Calculations on the aqueous equilibrium [Co(C6H5N3)(H2O)5]²⁺ + C6H5N3 ⇌ [Co(C6H5N3)2(H2O)4]²⁺ + H2O (ligand, in any protonation state: benzotriazole) with PBE0-D3(BJ)/SMD//B3LYP-D4 with 12 explicit outer waters (remark: the same calculation in ωB97M-V/SMD missed its lab check; the method's mean absolute error on like measurements is 3.3 log units) yield a log10 of the binding constant at 25 °C of 2.8. With ωB97M-V/SMD//B3LYP-D4 with no outer waters, we obtain for the aqueous equilibrium [Hg(C2O4)(H2O)3] + C2O4²⁻ ⇌ [Hg(C2O4)2(H2O)2]²⁻ + H2O (ligand, in any protonation state: oxalate) (remark: this method missed its lab check; the method's mean absolute error on like measurements is 9.3 log units) a log10 of the binding constant at 25 °C of 8.5 and a standard Gibbs energy of reaction at 25 °C of -48.5 kJ/mol. With PBE0-D3(BJ)/SMD//B3LYP-D4 with no outer waters, we obtain for ligand exchange in water ([Mn(C2H3O2)(H2O)4]⁺ + C2H3O2⁻ ⇄ [Mn(C2H3O2)2(H2O)3] + H2O) (ligand, in any protonation state: acetate) (remark: the same calculation in ωB97M-V/SMD missed its lab check; the method's mean absolute error on like measurements is 10.0 log units) a log10 of the binding constant at 25 °C of 6.1. With ωB97M-V/C-PCM//B3LYP-D4 with no outer waters, we obtain for the aqueous equilibrium [Ni(C2H3O2)2(H2O)3] + C2H3O2⁻ ⇌ [Ni(C2H3O2)3(H2O)3]⁻ (ligand, in any protonation state: acetate) (remark: the same calculation in ωB97M-V/SMD missed its lab check) a log10 of the binding constant at 25 °C of 7.0. With PBE0-D3(BJ)/SMD//B3LYP-D4 with 12 explicit outer waters, we obtain for [Ir(H2O)6]³⁺ + C2H3O2⁻ ⇌ [Ir(C2H3O2)(H2O)5]²⁺ + H2O in water (ligand, in any protonation state: acetate) (remark: the same calculation in ωB97M-V/SMD missed its lab check; the method's mean absolute error on like measurements is 3.3 log units) a log10 of the binding constant at 25 °C of 6.9. Calculations on the reaction of [Ga(C3H4N2)2(H2O)4]³⁺ with C3H4N2 in water to yield [Ga(C3H4N2)3(H2O)3]³⁺ and H2O (ligand, in any protonation state: imidazole) with ωB97M-V/SMD//B3LYP-D4 with 12 explicit outer waters (remark: this method missed its lab check; the method's mean absolute error on like measurements is 2.5 log units) yield a log10 of the binding constant at 25 °C of 4.3 and a standard Gibbs energy of reaction at 25 °C of -24.6 kJ/mol. Calculations on the aqueous equilibrium [GeF2(H2O)] + F⁻ ⇌ [GeF3]⁻ + H2O with PBE0-D3(BJ)/SMD//B3LYP-D4 with no outer waters (remark: the same calculation in ωB97M-V/SMD missed its lab check; the method's mean absolute error on like measurements is 10.0 log units) yield a log10 of the binding constant at 25 °C of 19.7. With LC-ωPBE-D3(BJ)/SMD//B3LYP-D4 with no outer waters, we obtain for the aqueous equilibrium [Hg(C2H7NO)(H2O)3]²⁺ + C2H7NO ⇌ [Hg(C2H7NO)2]²⁺ + 3 H2O (ligand, in any protonation state: ethanolamine) (remark: the same calculation in ωB97M-V/SMD missed its lab check; the method's mean absolute error on like measurements is 10.4 log units) a log10 of the binding constant at 25 °C of 17.2. Calculations on the conversion of [Ge(H2O)4]²⁺ to [GeF(H2O)2]⁺ in water by uptake of one F⁻ ion and loss of 2 H2O with LC-ωPBE-D3(BJ)/SMD//B3LYP-D4 with no outer waters (remark: the same calculation in ωB97M-V/SMD missed its lab check; the method's mean absolute error on like measurements is 10.4 log units) yield a log10 of the binding constant at 25 °C of 28.3. Calculations on the aqueous equilibrium [Ti(H2O)6]³⁺ + C3H2O4²⁻ ⇌ [Ti(C3H2O4)(H2O)4]⁺ + 2 H2O (ligand, in any protonation state: malonate) with PBE0-D3(BJ)/SMD//B3LYP-D4 with 12 explicit outer waters (remark: the same calculation in ωB97M-V/SMD missed its lab check; the method's mean absolute error on like measurements is 3.3 log units) yield a log10 of the binding constant at 25 °C of 11.1. With ωB97M-V/SMD//B3LYP-D4 with 12 explicit outer waters, we obtain for the reaction [Sn(C3H4N2)(H2O)3]²⁺ + C3H4N2 ⇌ [Sn(C3H4N2)2(H2O)2]²⁺ + H2O in aqueous solution (ligand, in any protonation state: imidazole) (remark: this method missed its lab check; the method's mean absolute error on like measurements is 2.5 log units) a log10 of the binding constant at 25 °C of 5.3 and a standard Gibbs energy of reaction at 25 °C of -30.1 kJ/mol. Calculations on complex formation in water (HPO4²⁻ + [Mo(H2O)6]³⁺ ⇌ [Mo(HPO4)(H2O)5]⁺ + H2O) (ligand, in any protonation state: phosphate) with ωB97M-V/SMD//B3LYP-D4 with 12 explicit outer waters (remark: this method missed its lab check; the method's mean absolute error on like measurements is 2.5 log units) yield a log10 of the binding constant at 25 °C of 6.7 and a standard Gibbs energy of reaction at 25 °C of -38.3 kJ/mol. With LC-ωPBE-D3(BJ)/SMD//B3LYP-D4 with no outer waters, we obtain for [Au(C2H5NO2)(OH)(H2O)2]²⁺ + C2H4NO2⁻ = [Au(C2H4NO2)2]⁺ + 3 H2O (aqueous) (ligand, in any protonation state: glycinate) (remark: the same calculation in ωB97M-V/SMD missed its lab check; the method's mean absolute error on like measurements is 10.4 log units) a log10 of the binding constant at 25 °C of 37.9. Calculations on the reaction [Ru(C2O4)(H2O)4] + C2O4²⁻ ⇌ [Ru(C2O4)2(H2O)2]²⁻ + 2 H2O in aqueous solution (ligand, in any protonation state: oxalate) with DLPNO-CCSD(T)/CBS//B3LYP-D4 plus ωB97M-V/SMD solvation with no outer waters (remark: the same calculation in ωB97M-V/SMD missed its lab check; the method's mean absolute error on like measurements is 9.5 log units) yield a log10 of the binding constant at 25 °C of 12.2. Calculations on [Cu(H2O)6]²⁺ + C5H10NO2S⁻ = [Cu(C5H10NO2S)(H2O)3]⁺ + 3 H2O (aqueous) (ligand, in any protonation state: L-methioninate) with r2SCAN-D4/SMD//B3LYP-D4 with 12 explicit outer waters (remark: the same calculation in ωB97M-V/SMD missed its lab check; the method's mean absolute error on like measurements is 2.9 log units) yield a log10 of the binding constant at 25 °C of 12.4. With r2SCAN-D4/SMD//B3LYP-D4 with no outer waters, we obtain for the aqueous equilibrium [Ce(C2H4O2)(OH)(H2O)7]³⁺ + C2H3O2⁻ ⇌ [Ce(C2H3O2)2(H2O)6]²⁺ + 2 H2O (ligand, in any protonation state: acetate) (remark: the same calculation in ωB97M-V/SMD missed its lab check; the method's mean absolute error on like measurements is 10.1 log units) a log10 of the binding constant at 25 °C of 16.6. Calculations on aqueous complex formation ([VO(H2O)5]^2+ + HPO4^2- = [VO(HPO4)(H2O)4] + H2O) (ligand, in any protonation state: phosphate) with ωB97M-V/C-PCM//B3LYP-D4 with no outer waters (remark: the same calculation in ωB97M-V/SMD missed its lab check) yield a log10 of the binding constant at 25 °C of 31.9. With ωB97M-V/SMD//B3LYP-D4 with 12 explicit outer waters, we obtain for the aqueous equilibrium [V(H2O)6]³⁺ + C6H5O7³⁻ ⇌ [V(C6H5O7)(H2O)3] + 3 H2O (ligand, in any protonation state: citrate) (remark: this method missed its lab check; the method's mean absolute error on like measurements is 2.5 log units) a log10 of the binding constant at 25 °C of 14.0 and a standard Gibbs energy of reaction at 25 °C of -79.7 kJ/mol. With PBE0-D3(BJ)/SMD//B3LYP-D4 with no outer waters, we obtain for [VO(H2O)5]²⁺ + C5H7O2⁻ = [VO(C5H7O2)(H2O)3]⁺ + 2 H2O (aqueous) (ligand, in any protonation state: acetylacetonate) (remark: the same calculation in ωB97M-V/SMD missed its lab check; the method's mean absolute error on like measurements is 10.0 log units) a log10 of the binding constant at 25 °C of 23.8. With ωB97M-V/SMD//B3LYP-D4 with no outer waters, we obtain for the binding of C6H4N3⁻ to [Cu(C6H4N3)(H2O)] in water to give [Cu(C6H4N3)2]⁻ and H2O (ligand, in any protonation state: benzotriazole) (remark: this method missed its lab check; the method's mean absolute error on like measurements is 9.3 log units) a log10 of the binding constant at 25 °C of 9.1 and a standard Gibbs energy of reaction at 25 °C of -51.8 kJ/mol. Calculations on the aqueous equilibrium [Ce(H2O)8]³⁺ + NCS⁻ ⇌ [Ce(NCS)(H2O)7]²⁺ + H2O (ligand, in any protonation state: thiocyanate) with PBE0-D3(BJ)/SMD//B3LYP-D4 with 12 explicit outer waters (remark: the same calculation in ωB97M-V/SMD missed its lab check; the method's mean absolute error on like measurements is 3.3 log units) yield a log10 of the binding constant at 25 °C of 2.0. Calculations on the reaction of [Rh(H2O)6]³⁺ with C2H3N3 in water to yield [Rh(C2H3N3)(H2O)5]³⁺ and H2O (ligand, in any protonation state: 1,2,4-triazole) with ωB97M-V/SMD//B3LYP-D4 with 12 explicit outer waters (remark: this method missed its lab check; the method's mean absolute error on like measurements is 2.5 log units) yield a log10 of the binding constant at 25 °C of 10.0 and a standard Gibbs energy of reaction at 25 °C of -56.9 kJ/mol. Calculations on the reaction [Pd(C2H8N2)(H2O)2]²⁺ + C2H8N2 ⇌ [Pd(C2H8N2)2]²⁺ + 2 H2O in aqueous solution (ligand, in any protonation state: ethylenediamine) with ωB97M-V/SMD//B3LYP-D4 with 12 explicit outer waters (remark: this method missed its lab check; the method's mean absolute error on like measurements is 2.5 log units; a structure keeps a stray imaginary mode) yield a log10 of the binding constant at 25 °C of 19.1 and a standard Gibbs energy of reaction at 25 °C of -108.7 kJ/mol. With DLPNO-CCSD(T)/CBS//B3LYP-D4 plus ωB97M-V/SMD solvation with no outer waters, we obtain for the aqueous equilibrium [Pb(C2H7NO)(H2O)4]²⁺ + C2H7NO ⇌ [Pb(C2H7NO)2(H2O)]²⁺ + 3 H2O (ligand, in any protonation state: ethanolamine) (remark: the same calculation in ωB97M-V/SMD missed its lab check; the method's mean absolute error on like measurements is 9.5 log units) a log10 of the binding constant at 25 °C of 6.5. Calculations on the reaction [Hg(C2H8N2)(H2O)4]²⁺ + C2H8N2 ⇌ [Hg(C2H8N2)2]²⁺ + 4 H2O in aqueous solution (ligand, in any protonation state: ethylenediamine) with ωB97M-V/SMD//B3LYP-D4 with 12 explicit outer waters (remark: this method missed its lab check; the method's mean absolute error on like measurements is 2.5 log units; a structure keeps a stray imaginary mode) yield a log10 of the binding constant at 25 °C of 11.7 and a standard Gibbs energy of reaction at 25 °C of -66.8 kJ/mol. Calculations on the binding of the H3SiO4⁻ anion to [Co(H3SiO4)(H2O)5]²⁺ yielding [Co(H3SiO4)2(H2O)4]⁺ + H2O in water (ligand, in any protonation state: silicate) with LC-ωPBE-D3(BJ)/SMD//B3LYP-D4 with no outer waters (remark: the same calculation in ωB97M-V/SMD missed its lab check; the method's mean absolute error on like measurements is 10.4 log units) yield a log10 of the binding constant at 25 °C of 17.6. Calculations on the stepwise complex formation reaction [InI(H2O)5]²⁺ + I⁻ ⇌ [InI2(H2O)4]⁺ + H2O in aqueous medium with ωB97M-V/SMD//B3LYP-D4 with no outer waters (remark: this method missed its lab check; the method's mean absolute error on like measurements is 9.3 log units) yield a log10 of the binding constant at 25 °C of 7.1 and a standard Gibbs energy of reaction at 25 °C of -40.7 kJ/mol. Calculations on the aqueous equilibrium [Ce(H2O)9]⁴⁺ + C6H5O7³⁻ ⇌ [Ce(C6H5O7)(H2O)5]⁺ + 4 H2O (ligand, in any protonation state: citrate) with ωB97M-V/C-PCM//B3LYP-D4 with no outer waters (remark: the same calculation in ωB97M-V/SMD missed its lab check) yield a log10 of the binding constant at 25 °C of 68.0. Calculations on the reaction [Mn(C3H4N2)(H2O)5]²⁺ + C3H4N2 ⇌ [Mn(C3H4N2)2(H2O)4]²⁺ + H2O in aqueous solution (ligand, in any protonation state: imidazole) with r2SCAN-D4/SMD//B3LYP-D4 with 12 explicit outer waters (remark: the same calculation in ωB97M-V/SMD missed its lab check; the method's mean absolute error on like measurements is 2.9 log units) yield a log10 of the binding constant at 25 °C of 2.7. With r2SCAN-D4/SMD//B3LYP-D4 with no outer waters, we obtain for the reaction [Co(C3H4N2)2(H2O)4]²⁺ + C3H4N2 ⇌ [Co(C3H4N2)3(H2O)3]²⁺ + H2O in aqueous solution (ligand, in any protonation state: imidazole) (remark: the same calculation in ωB97M-V/SMD missed its lab check; the method's mean absolute error on like measurements is 10.1 log units) a log10 of the binding constant at 25 °C of 1.4. With r2SCAN-D4/SMD//B3LYP-D4 with no outer waters, we obtain for the binding of C2H2N3⁻ to [Ag(C2H2N3)(H2O)] in water to give [Ag(C2H2N3)2]⁻ and H2O (ligand, in any protonation state: 1,2,4-triazole) (remark: the same calculation in ωB97M-V/SMD missed its lab check; the method's mean absolute error on like measurements is 10.1 log units) a log10 of the binding constant at 25 °C of 11.2.